| formula | space group | case | method | mean outward shift of the defect site's first shell of neighbours [Å] | largest shift of a host atom [Å] |
|---|---|---|---|---|---|
| In2PAs | Pmm2 | neutral In vacancy (site 1 of 5), 32-atom cell | r²SCAN | -0.746 | 2.433 |
| LaNb2Al4 | I4/mmm | neutral La-on-Nb antisite, 28-atom cell | r²SCAN | 0.184 | 0.286 |
| GeTaTi | P31m, no. 157 | neutral Ge vacancy defect (9-fold site), supercell size: 27 atoms | r²SCAN | -0.046 | 0.306 |
| Ca2Ag3AlSn4 | P-4m2 | neutral Ca vacancy, 30-atom cell | r²SCAN | -0.001 | 0.102 |
| NbO₅V | P4/nmm, no. 129 | neutral vanadium vacancy defect, supercell size: 28 atoms | r²SCAN | -0.066 | 0.178 |
| Pd₄RuSc₅ | P4/mmm, no. 123 | neutral Pd vacancy defect (site 2 of 2), supercell size: 40 atoms | r²SCAN | -0.017 | 0.124 |
| WCl4 | C2/m | neutral W vacancy, 40-atom cell | r2SCAN+rVV10 | 0.086 | 0.500 |
| AgSSeY | Cmm2, no. 35 | neutral S antisite on the Se site, supercell size: 32 atoms | r²SCAN | -0.069 | 0.102 |
| Al₂Ir₂MnNiZr₂ | P4̄m2, no. 115 | neutral Al antisite on the Mn site, supercell size: 32 atoms | r²SCAN | 0.078 | 0.088 |
| Sc2NiAg | P4/mmm | neutral Ag-on-Sc antisite, 32-atom cell | r²SCAN | 0.003 | 0.328 |
| Ge₁₁Si | P1, no. 1 | neutral Ge vacancy defect (site 2 of 6), supercell size: 36 atoms | r²SCAN | -0.305 | 0.390 |
| La₂MgSn₉ | P4/mmm, no. 123 | neutral Sn vacancy defect (site 2 of 4), supercell size: 24 atoms | r²SCAN | -0.025 | 0.091 |
| CuIn₃La₃Pd₂ | P31m, no. 157 | neutral Cu antisite on the In site, supercell size: 27 atoms | r²SCAN | -0.035 | 0.086 |
| Ca₃Ni₄Si₄ | I4̄3m, no. 217 | neutral Si antisite on the Ni site, supercell size: 33 atoms | r²SCAN | 0.112 | 0.172 |
| CoGeNi | Pmc2₁, no. 26 | neutral Ge vacancy defect (next to 3 Co and 7 Ni), supercell size: 24 atoms | PBEsol | -0.093 | 0.608 |
| Au₂CrPd | P4/mmm, no. 123 | neutral Au antisite on the Cr site, supercell size: 32 atoms | PBEsol | 0.033 | 0.034 |